DFT results

| Crystal | Space group | System | Theory | Calculated band gap [eV] |
|---|---|---|---|---|
| RbBrF | I4/mmm | on the lattice of RbClF | M06-2X | 6.61 |
| CCl2F3I | Cmce | +2.4% uniaxial strain along [001], other dimensions held | SOGGA11-X | 5.29 |
| AgCdHgBSe4 | I-4 | +2% uniaxial strain along [100] | evGW0@r2SCAN | 0.66 |
| 2H-CuAlO2 | P63/mmc | +1% biaxial strain in the (10-10) plane | HSE06 | 3.36 |